Calculated properties

formula	case	theory	remark	net Cu growth per cycle (200 °C) [atoms/nm²]	net Cu growth per cycle (300 °C) [atoms/nm²]
thermally driven ALD of Cu on Cu(111) with copper 2,4-pentanedionate, Cu(C5H7O2)2, followed by H2O2	doses: 10 Pa for 2 s then 100 Pa for 10 s, with 5 s purges, acac: acetylacetonate	a mean-field microkinetic model on optB88-vdW//rev-vdW-DF2 (worse than guessing on published processes)	this model missed its lab check; the precursor already loosens a ligand as it lands; the model has no sink for the precursor's carbon, so any that stays limits growth; saturation is unsure, as dense layers rebuild the surface; self-limited growth	3.2	5.0